When an In atom (with a share of the trapped electrons; neighbours O at 2.17 and 2.22 Å; nearest metal Zn at 3.21 Å; 3.54 Å from the defect) at interstitial H (charge -1; as a hydroxyl; nearest metals Ga at 2.4 Å, Ga at 2.5 Å, Zn at 2.5 Å, Zn at 3.2 Å and In at 3.4 Å) in amorphous InGaZnO4 of low density (4.75 g/cm³) is calculated with r²SCAN (remark: such values missed their lab check, which had only other elements; a learned potential made the glass; metals trap two of the electrons, and in HSE06 such forms are almost never as stable as charge +1; includes a lasting rearrangement of the glass), the QCC C_Q for In-115 is -411 MHz and the quadrupole asymmetry parameter η is 0.88.